Calculated properties

When Nb2Ta2CN in P3m1, no. 156 is calculated with PBEsol, the bulk elastic modulus is 261 GPa.

We ran r2SCAN on substitutional selenium on the sulfur site (Se_{S}) (next to 3 Hf and 3 Sc) in HfSc3C2S2 in P3m1, no. 156 (1/8 substitution) and found that its substitutional energy is 0.80 eV.

When Nb4InB2P in P-6m2 is calculated with r2SCAN, the near-Fermi-level density of states (DOS, window half-width ≈ 0.2 eV) is 0.224 states/eV per atom.

We ran HSE06 on Ge2Sb4Se3Te5 in R3m and found that its calculated widest band gap in the vicinity of the Fermi level is 0.386 eV and its calculated gap between the highest occupied and lowest unoccupied levels is 0.386 eV.